First-principles data

According to SG4, the (001) surface of LaNiGe2 (Cmcm) (4.2 Å film) (remark: doubtful: it includes the strain energy of another functional's geometry) has a surface energy σ of 1.4 J m⁻². According to LDA, the (11-20) face of LaTlSeTe (R3m, No. 160) (4.5 Å thick layer) has an IP of 5.2 eV. At the RPA@r2SCAN level, Ni3SiGe3 (Cm, No. 8) shows a formation energy referenced to the R-3m phases of Ni3Si4 and Ni3Ge4 of -3.747 meV/atom. At the mBEEF level, a Nb substitutional on Ta in TiTaMo2 (P4/mmm, No. 123) (sublattice concentration 1/8) (remark: doubtful: it includes the strain energy of another functional's geometry) shows a substitutional energy of 0.1 eV.